hybrid DFT (HSE06) predicts that the Va<sub>O</sub>–Ga<sub>Hf</sub> complex in HfZrO<sub>4</sub> in Pc (polar orthorhombic phase, Hf and Zr in alternate (001) planes, charge -2, spin 1/2, on the O site with 2 Hf and 1 Zr at a mean 2.11 Å, about C1 symmetry, nucleus: Zr with 7 O at 2.05 to 2.30 Å, with the most spin) (remark: hardly checked against measurements for such a metal; much of the isotropic part may be the PAW potential's error; the isotropic part is numerically unsure by about 3 MHz; the orbital term is left out, and may be large; the isotropic part lacks core polarization) has an isotropic ⁹¹Zr hyperfine coupling a of 32.3 MHz.

hybrid DFT (HSE06) predicts that the Mg<sub>Zr</sub>–Cl<sub>O</sub> complex in monoclinic ZrO<sub>2</sub> (charge 0, spin 1/2, on the O site with 3 Zr at a mean 2.09 Å, about C1 symmetry, nucleus: Zr with 6 O at 2.05 to 2.25 Å and 1 Cl at 2.67 Å, 5.1 Å from the atom with the most spin) (remark: this charge is never the stable one; the isotropic part is numerically unsure by about 3 MHz; the isotropic part lacks core polarization) has an isotropic ⁹¹Zr hyperfine coupling a of -2.87 MHz.